DFT results

r²SCAN gives tetragonal Ag₃Te [I4/mmm] a ΔH_f of 0.03 eV per atom.
r²SCAN gives orthorhombic Zn₅CuLa₂ [Cmcm] a ΔH_f of -0.31 eV per atom.
r²SCAN predicts that orthorhombic Cu₃ZrHf [Cmcm] has a ΔH_f of -0.12 eV per atom.
r²SCAN predicts that orthorhombic Co₅Fe₃ [Imm2] has a ΔH_f of -0.13 eV per atom.
r²SCAN predicts that YBiRuO6 [P-31c] has a ΔH_f of -1.79 eV per atom.
r2SCAN+rVV10 predicts that NaTl2HgCl5 [Cmc21] has a ΔH_f of -1.27 eV per atom.
r2SCAN+U predicts that trigonal VInBaF₆ [P3m1] has a ΔH_f of -3.24 eV per atom.
r²SCAN gives monoclinic BiSn₂In₆ [C2/c] a ΔH_f of 0.05 eV per atom.
r²SCAN predicts that orthorhombic Tb₂B₂C₃ [Cmmm] has a ΔH_f of -0.43 eV per atom.
r2SCAN+rVV10 gives Pu2Br2Cl3 [C2/m] a ΔH_f of -2.29 eV per atom.
r²SCAN predicts that La4PdGa [C2/c] has a ΔH_f of -0.49 eV per atom.
r²SCAN predicts that monoclinic VAgF₆ [C2/m] has a ΔH_f of -2.55 eV per atom.
r²SCAN predicts that MgZrIn [P63/mmc] has a ΔH_f of -0.29 eV per atom.
r²SCAN predicts that Rb4KMg3F12 [Im-3m] has a ΔH_f of -3.19 eV per atom.
r²SCAN gives orthorhombic BiSc₄Se₂ [Cmcm] a ΔH_f of -1.28 eV per atom.
r²SCAN gives tetragonal Pt₁₂MgY₃ [P4/mmm] a ΔH_f of -0.94 eV per atom.
r2SCAN+rVV10 gives monoclinic RuN₄H₁₄S₂O₆ [P2₁/c] a ΔH_f of -0.77 eV per atom.
r²SCAN predicts that orthorhombic BeHgS₂ [Pmn2₁] has a ΔH_f of -0.65 eV per atom.
r2SCAN+rVV10 predicts that rhombohedral CaRb₄Br₆ [R3̄c] has a ΔH_f of -2.10 eV per atom.
r2SCAN+rVV10 predicts that PbC10N2H8Br2 [C2/m] has a ΔH_f of -0.12 eV per atom.
r2SCAN+rVV10 predicts that monoclinic PdBi₂F₈ [C2/m] has a ΔH_f of -2.27 eV per atom.
r²SCAN predicts that orthorhombic BiIn₂Ca₈ [Immm] has a ΔH_f of -0.42 eV per atom.
r2SCAN+rVV10 predicts that tetragonal YFrS₄ [P4/nbm] has a ΔH_f of -1.44 eV per atom.
r2SCAN+rVV10 gives monoclinic C₈H₁₂MnN₁₀O₂ [Cc] a ΔH_f of -0.20 eV per atom.
r2SCAN+U predicts that monoclinic Ce₂BaK₃O₆ [C2/m] has a ΔH_f of -2.81 eV per atom.
r²SCAN predicts that CaCoGa2 [R-3m] has a ΔH_f of -0.31 eV per atom.
r2SCAN+rVV10 predicts that Ni2IrSe6 [C2/m] has a ΔH_f of -0.35 eV per atom.
r²SCAN gives monoclinic PdAg₃Br₂Cl₆ [C2/m] a ΔH_f of -0.53 eV per atom.
r²SCAN predicts that orthorhombic Sn₂Pb₄Sb₂O₁₃ [Imm2] has a ΔH_f of -1.61 eV per atom.
r²SCAN predicts that monoclinic Ga₂Au₆Sr [C2/m] has a ΔH_f of -0.35 eV per atom.
r2SCAN+rVV10 gives monoclinic C₆H₁₄Cl₂CuN₆O₄ [P2₁/c] a ΔH_f of -0.54 eV per atom.
r²SCAN gives tetragonal Zn₄Ag₃PdSr₂ [P4̄m2] a ΔH_f of -0.29 eV per atom.